DFT results

Bi1 Ir3 Sn2 Ta1 V1 Zr1 in No. 8; r2SCAN meta-GGA; net magnetic moment 0.00 μB per atom
spinel MgV₂O₄; SCAN (remark: the magnetic order is undecided); net magnetic moment 0.29 μB per atom